Computed values

When Bi1 O6 Sb1 W1 in Cm is calculated with LDA (remark: doubtful: it includes the strain energy of another functional's geometry), the mixing energy relative to Bi2WO6 and Sb2WO6 in the C2/m structure is -5.000 meV per atom.